First-principles data

GLLB-SC run on BeMg3N6P2 (#1) finished: harmonic mean of the directional hole effective masses = 1.628 m_e
HSE06 hybrid DFT run on AgGaHg2Te4 (#121) finished: harmonic mean of the directional hole effective masses = 0.147 m_e
AK13 run on BeCd3S2Te2 (#160) finished: harmonic mean of the directional hole effective masses = 0.476 m_e
LMBJ run on AsIn6P3Sb2 (#1) finished: harmonic mean of the directional hole effective masses = 0.135 m_e
HLE16 run on In2KLiSe4 (#82) (remark: doubtful) finished: harmonic mean of the directional hole effective masses = 1.470 m_e
DFT (PBEsol) run on Na2InAlSe3S (P1) finished: harmonic mean of the directional hole effective masses = 0.593 m_e, G_Hill = 8.52 GPa, E_VRH = 23.14 GPa, largest normal-mode wavenumber at the simulation cell's Brillouin-zone center = 422.5 1/cm, ΔE_mix vs. I-4 Na2InAlSe4 and I-4 Na2InAlS4 = 0.645 meV per atom, Poisson's ratio (Voigt–Reuss–Hill average) = 0.358
r2SCAN meta-GGA run on KNbSe3 (#148) (remark: doubtful) finished: harmonic mean of the directional hole effective masses = 0.566 m_e
rVV10 run on Al3GaTe2SeS (Cm) finished: harmonic mean of the directional hole effective masses = 0.409 m_e, G_Hill = 14.46 GPa, E_VRH = 36.83 GPa, largest normal-mode wavenumber at the simulation cell's Brillouin-zone center = 431.6 1/cm, Poisson's ratio (Voigt–Reuss–Hill average) = 0.274
DFT (PBEsol) run on tetragonal BaO2 (remark: doubtful) finished: harmonic mean of the directional hole effective masses = 2.678 m_e
SOGGA run on BrNa2O6Sc (#148) finished: harmonic mean of the directional hole effective masses = 3.304 m_e, G_Hill = 73.38 GPa, E_VRH = 185.4 GPa, second-order elastic constant C11 = 244.3 GPa, second-order elastic constant C12 = 83.17 GPa
DFT (PBEsol) run on ZnAlAsSe (R3m) finished: harmonic mean of the directional hole effective masses = 0.233 m_e, G_Hill = 34.23 GPa, E_VRH = 88.01 GPa, second-order elastic constant C11 = 121.1 GPa, second-order elastic constant C12 = 45.46 GPa
r2SCAN+D3(BJ)-ATM run on Ag3HfKSe4 (#215) finished: harmonic mean of the directional hole effective masses = 0.696 m_e
SCAN+rVV10 run on LuO4Sb (#12) (remark: doubtful) finished: harmonic mean of the directional hole effective masses = 6.296 m_e
MS0 run on GeLi2PbSe4 (#121) finished: harmonic mean of the directional hole effective masses = 0.460 m_e
optPBE-vdW run on CsRbH4As2 (Pm) finished: harmonic mean of the directional hole effective masses = 0.583 m_e
BLYP+D3(BJ) run on LiN3 (#166) (remark: doubtful) finished: harmonic mean of the directional hole effective masses = 1.988 m_e
DFT (PBEsol) run on Ga5P4Sb (#8) (remark: doubtful) finished: harmonic mean of the directional hole effective masses = 0.173 m_e
r2SCAN meta-GGA run on Bi2KMg2Rb (#99) (remark: doubtful) finished: harmonic mean of the directional hole effective masses = 0.461 m_e
MS2 run on Li2Nb2SSe3 (#156) finished: harmonic mean of the directional hole effective masses = 0.670 m_e
r2SCAN meta-GGA run on NaSrBi (F-43m) (remark: doubtful) finished: harmonic mean of the directional hole effective masses = 2.806 m_e
HSE06 hybrid DFT run on Mg2O4V (#12) (remark: doubtful) finished: harmonic mean of the directional hole effective masses = 2.555 m_e
HSE06+D3(BJ) run on Al3Cl4O4V (#42) (remark: doubtful) finished: harmonic mean of the directional hole effective masses = 3.014 m_e
r2SCAN meta-GGA run on RbCaSbI6 (P312) (remark: doubtful) finished: harmonic mean of the directional hole effective masses = 7.650 m_e
r2SCAN meta-GGA run on Zn2SnSe4 (I-42m) finished: harmonic mean of the directional hole effective masses = 0.385 m_e
r2SCAN+rVV10 run on Cd2Zn3S4Se (Imm2) finished: harmonic mean of the directional hole effective masses = 0.407 m_e
DFT-LDA run on HfTi2SiC4 (P3m1) finished: harmonic mean of the directional hole effective masses = 0.969 m_e, G_Hill = 57.59 GPa, E_VRH = 156.2 GPa, second-order elastic constant C11 = 285.9 GPa, second-order elastic constant C12 = 143.7 GPa
DFT (PBEsol) run on Zr2Pt2GaBi (I-42d) finished: harmonic mean of the directional hole effective masses = 0.506 m_e, G_Hill = 57.67 GPa, E_VRH = 151.9 GPa, second-order elastic constant C11 = 201.7 GPa, second-order elastic constant C12 = 107.6 GPa
r2SCAN+D4 run on CsRbInGaO4 (I-4) finished: harmonic mean of the directional hole effective masses = 2.239 m_e, largest normal-mode wavenumber at the simulation cell's Brillouin-zone center = 743.3 1/cm, ΔE_mix vs. I-4 CsRbGa2O4 and I-4 CsRbIn2O4 = 6.543 meV per atom
DFT-LDA run on Ba3O4Zn (#167) finished: harmonic mean of the directional hole effective masses = 0.952 m_e
TM run on Ac2AlInTe4 (Pm) finished: harmonic mean of the directional hole effective masses = 0.291 m_e
r2SCAN meta-GGA run on GeHf2O8Si (#12) (remark: doubtful: two programs disagree under PBEsol) finished: harmonic mean of the directional hole effective masses = 1.774 m_e
DFT (PBEsol) run on IMgO6Tl (#149) (remark: doubtful) finished: harmonic mean of the directional hole effective masses = 3.586 m_e